Calculated properties

Sm2RhCu (10-1) (space group P2_1/m); DFT-r2SCAN; γ_surf: 1.06 J m⁻²
Ti3ZnO (space group P4/mbm); DFT-PBEsol; magnetic moment: 0.00 Bohr magnetons per atom
Zn3BeTe4 (space group I-42m), temperature: 300; DFT-r2SCAN; κL,c(300 K) from DFT (r2SCAN) + phonon BTE: 13.65 W m-1 K-1
Sr2RuNbO6 (space group P2_1/c); DFT-r2SCAN; density: 6.15 g/cc; energy above the convex hull of competing phases: 6 meV/atom; atomization energy per atom: 6.01 eV atom⁻¹; total DOS at the Fermi energy: 0.35 per eV per atom
Cu2CdSiS4 (001) (space group I-42m); DFT-r2SCAN; γ_surf: 0.39 J m⁻²
Bi2Se2S (space group Pnma); phonons at Γ and the response to a field (r²SCAN+rVV10); DC dielectric constant specified in the AMSET settings: 68.6; effective polar-mode energy Epo: 20 meV
Ga3SiCN3 (space group Pmn2_1); an optimally tuned hybrid (PBE-based, with a spin-orbit correction); calculated difference between the minimum direct gap and the fundamental gap with the optimally tuned hybrid functional: 0.00 eV
La2Au (space group Pnma); r²SCAN+D4, for the best-conducting or the mean polarisation (remark: above a zero of ε1 at 0.54 eV that is too damped to count); energy ħω_pl of the lowest plasma resonance (highest-conductivity or mean polarisation): 11.12 eV
Sc2In (space group P6_3/mmc); DFT-r2SCAN; enthalpy of formation: -0.48 eV atom⁻¹
ordered HgSe0.75S0.25 (space group Pmn2_1); DFT-r2SCAN; enthalpy of formation: -0.24 eV atom⁻¹
Bi4O7 (space group P-1); HSEsol; enthalpy of formation: -1.08 eV atom⁻¹
SiC2N6H12F6 (space group C2/m); r²SCAN+D4; bulk modulus K: 22 GPa
HgBeSe2 (space group I-42d); r²SCANh; magnetic moment: 0.00 Bohr magnetons per atom
calcite LuBO3; DFT-r2SCAN; enthalpy of formation: -3.31 eV atom⁻¹
LiBiSi2O6 (space group C2/c), (110) surface; DFT-r2SCAN; ionization potential: 7.82 eV
Ho2FeAl3 (11-23) (space group R-3m); r²SCAN+rVV10; E_vac − EF: 3.72 eV
MnGa4 (space group Im-3m); DFT-r2SCAN; bulk modulus K: 89 GPa
wolframite-type MnMoO4 (space group P2/c); PBEsol, on the structure from r²SCAN+U+rVV10, of the electrons alone, at long wavelengths; n_PBEsol: 3.190; birefringence Δn calculated with PBEsol: 0.615; vs measured: MnMoO4 (C2/m): refractive index = 2.11 (mean index, strongly birefringent)
ZrVO4 (space group I4_1/a); DFT-HSE06; calculated band gap Eg: 2.17 eV
Sc2CuSi3 (space group Fmmm); DFT-r2SCAN; enthalpy of formation: -0.64 eV atom⁻¹
Ag2CdSnTe4 (space group I-42m); Boltzmann equation in r²SCAN+rVV10; coherence fraction κC/(κP + κC) at 300 K in vdW-corrected r2SCAN: 10.07 %; max/min LTC anisotropy at 300 K (DFT-r2SCAN + BTE): 1.20; lowest principal lattice thermal conductivity at 300 K from the phonon Boltzmann equation with r2SCAN force constants: 0.83 W m-1 K-1; mode-averaged phonon linewidth normalized by frequency at 300 K in r2SCAN with van der Waals corrections: 5.1 %; average lattice thermal conductivity at 300 K from the Boltzmann transport equation with r2SCAN: 0.94 W m-1 K-1
Ti6SnSb (space group Pm-3); r²SCAN, for the best-conducting or the mean polarisation (remark: above a zero of ε1 at 0.40 eV that is too damped to count); energy ħω_pl of the lowest plasma resonance (highest-conductivity or mean polarisation): 17.02 eV
Ba5OS4 (space group R-3m), temperature: 900, bands: hse06, carriers: electrons, doping: 19; r²SCAN's bands fitted to HSE06's (with spin-orbit coupling); SOC-included HSE06 gap of the input bands: 3.05 eV
Pr2CuFeO6 (space group P2_1/c), gap: HSE06, wavelength: 589, thickness: 30; r²SCAN+U with independent particles and HSE06's gap, where absorption reaches 1 per μm (remark: by direct transitions alone, 0.43 eV above the indirect gap); photon energy at which the absorption coefficient reaches 1 μm⁻¹: 1.87 eV